Simulation summary

## YAgTe2 in R3m
DFT-r2SCAN results
hole mass (harmonic mean over directions): 0.384 m_e